Computed values

- Sn single atom + 21.8° 5/7 tilt GB (N-N bonds) in free-standing h-BN monolayer, as adsorbed, bottom-side approach: r2SCAN+rVV10 q_Bader(Sn) 1.23 e, Hirshfeld spin moment of Sn 0.00 Bohr magnetons, net magnetic moment (spin) 0 Bohr magnetons, nearest-neighbor Sn–N distance 2.06 Å
- added Sn atom in a-SiO2, for q = +1, averaged over cells with only the lowest-energy site of each counted: r2SCAN (remark: a learned potential made the glass) q_Bader(Sn) 0.87 e, net magnetic moment (spin) 1 Bohr magnetons
- diamond-cubic Ge (Fd-3m), Si on Ge's site next to Sn on Ge's site, at the measured lattice, charge 0, atom: Sn with 1 Si at 2.55 Å and 3 Ge at 2.58 Å, part of the defect: r2SCAN ground-state q_Bader(Sn) 0.28 e
- indium phosphide (F-43m), Sn substituting for P at the (110) antiphase boundary, after shear displacement parallel to the boundary plane, starting from the ideal structure, defect charge q = -1: r2SCAN Bader charge of Sn at the site nearest the fault plane 0.01 e, d_NN(Sn), site closest to fault plane 2.518 Å, Q_Bader(Sn), far from the fault -0.32 e, nearest-neighbor distance of Sn far from the fault 2.687 Å
- tin in place of an tantalum atom in amorphous Cu50Ta50, site-averaged: r2SCAN (remark: a learned potential made the glass) q_Bader(Sn) -0.35 e, Bader region volume of the Sn atom 19.8 Å3, μ(Sn) 0.0 Bohr magnetons, d_min(Sn–X), X = any neighbouring atom 2.58 Å
- rutile tin dioxide (P42/mnm), complex of a nitrogen dopant on an oxygen site and a vacant oxygen site (N_O–Va_O), defect charge of +1: r2SCAN ⟨q_Bader⟩ over 2 Sn atoms at 1.7 Å from the defect centre 2.38 e, ⟨q_Bader⟩ over 4 O atoms at 2.6 Å from the defect centre -1.28 e, Bader partial charge q on one tin atom lying 3.4 Å from the defect center 2.52 e, Bader partial charge q on one tin atom lying 3.6 Å from the defect center 2.46 e, ⟨q_Bader⟩ over 4 O atoms at 3.8 Å from the defect centre -1.26 e, ⟨q_Bader⟩ over 3 O atoms at 4.0 Å from the defect centre -1.29 e
- O(2×2)/Ru(0001) surface with hcp-site O at 1/4 ML coverage, Sn atom (bonded to 4 N, and to 2 Ru of the surface) of intact adsorbed Sn(NMe2)4, surface coverage 0.99 nm⁻²: r2SCAN on r2SCAN+rVV10 geometries (remark: at best metastable, as a reacted form is lower; a bond of the surface opens) Bader atomic charge q(Sn) in the electronic ground state 1.69 e, Bader atomic charge q(Sn) in the core-hole final state, hole charge counted 1.75 e, Bader electron gain ΔN of the adsorbate in response to core ionization (overestimates the transferred charge) 0.90
- gallium nitride (P63mc), Sn substituting for Ga at the I2 intrinsic stacking fault on (0001), defect charge of +1: r2SCAN Bader charge of Sn at the site nearest the fault plane 2.03 e, d_NN(Sn), site closest to fault plane 2.045 Å, Q_Bader(Sn), far from the fault 2.05 e, nearest-neighbor distance of Sn far from the fault 2.043 Å
- single Sn atom on free-standing monolayer 1H-MoSe2 with a V_MoSe3 vacancy complex (one Mo and three neighbouring Se, cut from the upper face), as adsorbed, bottom-side approach: r2SCAN+rVV10 q_Bader(Sn) 0.57 e, Hirshfeld spin moment of Sn 0.00 Bohr magnetons, net magnetic moment (spin) 0 Bohr magnetons, nearest-neighbor Sn–Mo distance 2.84 Å
- silicon carbide (F-43m), Si-site Sn at the (111) ISF, defect charge of 0: r2SCAN (VASP) Bader charge of Sn at the site nearest the fault plane 1.6 e, closest tin–carbon contact at the position nearest the plane of the fault 2.090 Å, distance of the Sn atom from its nominal position when occupying the site nearest the fault plane 0.01 Å, Q_Bader(Sn), far from the fault 1.5 e, minimum Sn–C distance far from the fault plane 2.087 Å, Sn off-site displacement (far from the fault plane) 0.00 Å
- tungsten (Im-3m), Sn replacing W at the coherent twin interface with (112) twin plane: r2SCAN Bader charge of Sn at the site nearest the fault plane -0.03 e, d_NN(Sn), site closest to fault plane 2.81 Å, Q_Bader(Sn), far from the fault -0.03 e, nearest-neighbor distance of Sn far from the fault 2.811 Å, relaxation volume at a bulk-like site far from the fault plane 3.5 Å3
- α-tin monoxide (P4/nmm), complex of a vacant tin site and the hydrogen interstitial (Va_Sn–H_i), charge -1, atom: Sn with 4 O at 2.12 to 2.34 Å, 3.5 Å from the defect: r2SCAN ground-state q_Bader(Sn) 1.32 e, Sn Bader charge variation ΔQ with respect to the perfect lattice 0.00 e
- an extra Sn atom in amorphous Al2O3, charge 0, mean over cells' lowest sites: r2SCAN (remark: a learned potential made the glass) q_Bader(Sn) 0.12 e, net magnetic moment (spin) 0 Bohr magnetons
- added Sn atom in a-AlN, in charge state +1, mean value across supercells: r2SCAN (remark: a learned potential made the glass; charge or spin leaves the guest in some cells) Bader charge of Sn at the highest-energy point of the migration path 0.74 e, M_tot at the migration TS 1 Bohr magnetons, closest-atom distance from Sn in the transition-state configuration for migration 2.06 Å, deformation energy of the glass at the diffusion transition state 6.31 eV
- one Sn atom on free-standing monolayer 1T-TiS2 with one S vacancy in the upper face, where it lands from below: r2SCAN+rVV10 q_Bader(Sn) 1.09 e, nearest-neighbor Sn–S distance 2.57 Å, nearest-neighbor Sn–Ti distance 3.16 Å
- silicon (Fd-3m), Sn replacing Si at the coherent twin interface with (111) twin plane, defect charge of 0: r2SCAN (VASP) Bader charge of Sn at the site nearest the fault plane 0.1 e, closest tin–silicon contact at the position nearest the plane of the fault 2.532 Å, distance of the Sn atom from its nominal position when occupying the site nearest the fault plane 0.01 Å, Q_Bader(Sn), far from the fault 0.1 e, minimum Sn–Si distance far from the fault plane 2.530 Å, Sn off-site displacement (far from the fault plane) 0.00 Å
- added Sn atom in a-TiN, relaxed from the largest voids, site-averaged: r2SCAN (remark: a learned potential made the glass) QTAIM charge of Sn at the saddle point of the hop with the smallest migration barrier 0.13 e, Bader volume of Sn at the saddle point of the lowest-barrier hop 22.6 Å3, local moment on the Sn atom at the top of the lowest migration barrier 0.0 Bohr magnetons, d_min(Sn–X), X = any atom, at the lowest-energy-barrier saddle point 2.17 Å
- aluminum phosphide (F-43m), P-site Sn at the (111) ISF, defect charge of -1: r2SCAN (VASP) Bader charge of Sn at the site nearest the fault plane -2.0 e, closest tin–aluminum contact at the position nearest the plane of the fault 2.532 Å, distance of the Sn atom from its nominal position when occupying the site nearest the fault plane 0.01 Å, Q_Bader(Sn), far from the fault -2.0 e, minimum Sn–Al distance far from the fault plane 2.528 Å, Sn off-site displacement (far from the fault plane) 0.00 Å
- C (Fd-3m), Sn on C's site at the coherent twin boundary on (111), charge 0: r2SCAN Bader charge of Sn at the site nearest the fault plane 1.75 e, d_NN(Sn), site closest to fault plane 1.885 Å, Q_Bader(Sn), far from the fault 1.77 e, nearest-neighbor distance of Sn far from the fault 1.882 Å, relaxation volume at a bulk-like site far from the fault plane 17.1 Å3
- one Sn adatom on unsupported graphene with a divacancy whose 4 edge carbons are replaced in alternation by N and O, in its adsorbed configuration: r2SCAN+rVV10 q_Bader(Sn) 1.35 e, Hirshfeld spin moment of Sn 0.00 Bohr magnetons, net magnetic moment (spin) 0 Bohr magnetons, nearest-neighbor Sn–N distance 2.23 Å, nearest-neighbor Sn–O distance 2.30 Å
- added Sn atom in a-WN, relaxed from the largest voids, site-averaged: r2SCAN (remark: a learned potential made the glass) QTAIM charge of Sn at the saddle point of the hop with the smallest migration barrier 0.74 e, Bader volume of Sn at the saddle point of the lowest-barrier hop 19.2 Å3, local moment on the Sn atom at the top of the lowest migration barrier 0.0 Bohr magnetons, d_min(Sn–X), X = any atom, at the lowest-energy-barrier saddle point 2.17 Å
- tungsten disilicide (I4/mmm), vacancy-assisted tin migration, on the Si sublattice, in a pair with one Si vacancy: r2SCAN QTAIM (Bader) net atomic charge of Sn at the saddle point 0.22 e, Sn magnetic moment at the saddle point 0.0 Bohr magnetons, defect relaxation volume in the saddle-point configuration 8.7 Å3, minimum Sn-Si distance at the transition state 2.65 Å, minimum Sn-W distance at the transition state 2.66 Å
- added Sn atom in a-TiSi, relaxed from the largest voids, site-averaged: r2SCAN (remark: a learned potential made the glass) QTAIM charge of Sn at the saddle point of the hop with the smallest migration barrier -0.37 e, Bader volume of Sn at the saddle point of the lowest-barrier hop 22.6 Å3, local moment on the Sn atom at the top of the lowest migration barrier 0.0 Bohr magnetons, d_min(Sn–X), X = any atom, at the lowest-energy-barrier saddle point 2.59 Å
- Ir (Fm-3m), Sn on Ir's site at the top of the slip by 1/6[11-2] on (111): r2SCAN Bader charge of Sn at the site nearest the fault plane 1.15 e, d_NN(Sn), site closest to fault plane 2.71 Å, Q_Bader(Sn), far from the fault 1.19 e, nearest-neighbor distance of Sn far from the fault 2.753 Å, relaxation volume at a bulk-like site far from the fault plane 4.8 Å3